With r²SCAN, we obtain for Pm3Pd20As6 (Fm-3m) (remark: 4f moments left out) a magnetic moment of 0.00 μB/atom.
Calculations on monoclinic AlRh3Ir8V12O48 (C2/m) with r2SCAN+U yield a calculated band gap with spin-orbit coupling of 0.75 eV.
Calculations on Zn2TiNbO6 (R-3) with r²SCAN yield a shear modulus of 41 GPa and a Young's modulus of 110 GPa.
Calculations on hexagonal ScIn2Ga3O9 (P63cm) with r²SCAN yield a magnetic moment of 0.00 μB/atom.
With r2SCANh, we obtain for tetragonal Cs7Lu3Ga4HfO16 (P-4) an electronic permittivity of 2.96, a lowest optical vibration at Γ of 10 cm⁻¹ and a highest vibration at Γ, with the longitudinal shift of 883 cm⁻¹.
With HSE06, we obtain for orthorhombic BeSc2Se4 (Pnma) a calculated least direct gap of 2.23 eV.
Calculations on tetragonal AgAuZn2 (P4/mmm) with r²SCAN yield a magnetic moment of 0.00 μB/atom.
Calculations on rhombohedral La7ScMo6O30 (R-3) (temperature: 300) with Boltzmann equation in r2SCAN+U yield a mean lattice thermal conductivity in r2SCAN+U at 300 K of 1.87 W/(m K), a lattice thermal conductivity in its worst direction at 300 K by the Boltzmann equation in r2SCAN+U of 1.68 W/(m K), a ratio of the best direction's lattice thermal conductivity to the worst's at 300 K by the Boltzmann equation in r2SCAN+U of 1.33, a mean width of the phonons, as a share of their frequency, in r2SCAN+U at 300 K of 3.0 % and a share of the lattice thermal conductivity that is tunnelling between modes at 300 K by the Boltzmann equation in r2SCAN+U of 28.12 %.
Calculations on tetragonal Be2TeSe (P-4m2) with r²SCAN yield a lattice thermal conductivity along a at 300 K by the Boltzmann equation in r2SCAN of 48.22 W/(m K), a lattice thermal conductivity along b at 300 K by the Boltzmann equation in r2SCAN of 48.22 W/(m K), a lattice thermal conductivity along c at 300 K by the Boltzmann equation in r2SCAN of 36.98 W/(m K), a free path beyond which half of the heat is carried at 300 K by the Boltzmann equation in r2SCAN of 116.0 nm, a mean lattice thermal conductivity with one isotope of each element at 300 K by the Boltzmann equation in r2SCAN of 64.03 W/(m K) and a share of the heat-carrying phonons' scattering that is by four-phonon collisions at 300 K by the Boltzmann equation in r2SCAN of 6.0 %.
With the bands' velocities (r2SCAN, with PBEsol's spin-orbit correction), we obtain for Sc3As2Te (P63/mmc) (spin-orbit: if heavy) a plasma energy in r2SCAN, with any correction for spin-orbit coupling of 2.90 eV.
Calculations on a monoclinic HgZn3Sb8(001) slab (P21) with r²SCAN yield a surface energy of 0.25 J/m2.
With HSE06, we obtain for HfTiNb4O8N4 (Pc) a volume of 10.6 Å³/atom.
Calculations on the (110) surface of TiZn2In (P4/mmm) with r²SCAN yield a work function of 4.21 eV.
Calculations on monoclinic CuRuSe4 (P21/c) (spin-orbit: if heavy) with r²SCAN yield a logarithmic mean energy of the phonons that couple of 17.0 meV and a product of λ and the phonons' mean square energy in r2SCAN, with any correction for spin-orbit coupling of 109 meV².
With AMSET without the carriers' screening of phonons (r2SCAN's bands fitted to HSE06's, with spin-orbit coupling), we obtain for BaLaThAu3Bi4 (Cc) (temperature: 300, bands: hse06, carriers: holes, doping: 19) a mobility of holes at 300 K by AMSET of 129 cm²/(V s), a mobility of holes at 300 K by AMSET along the second-best axis of 122 cm²/(V s), a share of polar phonons in the pure crystal's scattering of holes at 300 K of 96 %, a rate at which polar phonons scatter holes in the pure crystal at 300 K of 18.2 per ps, a mobility with 10¹⁹ holes per cm³ at 300 K by AMSET of 97 cm²/(V s) and a conductivity with 10¹⁹ holes per cm³ at 300 K by AMSET of 155 S/cm.
Calculations on Ca6Sn2NF (Fm-3m) with strained cells' stresses (r2SCAN) yield a longitudinal modulus, as AMSET was given it of 108 GPa.